HSE06 hybrid DFT predicts that Sn5S2Se2Te in #160 (biaxial ε∥ = -0.8%, (10-10) plane) (remark: doubtful: the cells may differ in a second way, such as a distortion that only some of them made, so their differences needn't come from the stated change) has a cell volume per atom of 27.5 Å³ per atom.

DFT (PBEsol) predicts that MnHfF6 in #148 has a cell parameter a of 5.754 Å, a lattice constant c of 14.15 Å, a density of 4.264 g/cm3 and an avg. NN distance rNN of 2.002 Å. In experiments on it, c = 14.11 Å (LiSbF6 type, low-temperature form, at or below 185 K). In experiments on MnHfF6 (Fm-3m), the density is 4.25 g/cm³ (X-ray density, X-ray powder diffraction).

DFT (PBEsol) predicts that In2Al3As3Sb2 in #44 ((001) plane strained biaxially by +1.5%, remaining dimensions unchanged) has a computed lowest direct band-gap energy E_dir of 0.227 eV.

r2SCAN meta-GGA predicts that BaSrZr2O6 in I-42m has a CBM effective mass of 0.70 mₑ.

DSH gives ordered NaSe0.5S0.5 in #186 a computed VBM–CBM gap of 2.55 eV.

r2SCAN meta-GGA predicts that LuCoF5 in #15 has a net magnetization of 0.43 μB/atom.

MACE-MPA-0 (machine-learned potential) gives Mg4GaPb in #166 a cell volume per atom of 25.0 Å³ per atom.

r2SCAN meta-GGA gives Cu2HgGeSe2Te2 in #5 a computed VBM–CBM gap of 0.00 eV.

DFT (PBEsol) predicts that Ba2Ag2HfS5 in #12 has a wavenumber of the lowest-lying optical phonon at the Brillouin zone centre (negative if imaginary) of 21.93 cm^-1.

HSE06 hybrid DFT gives MoZn in I4/mmm (-2% biaxial strain in the (100) plane) a cell volume per atom of 14.5 Å³ per atom.

r²SCAN+rVV10 predicts that Zn7CuO8 in #123 has a ΔHf of -1.46 eV/atom.

r2SCAN meta-GGA gives SrMnP in P4/nmm (at 4.5 GPa) a cell volume per atom of 20.4 Å³ per atom.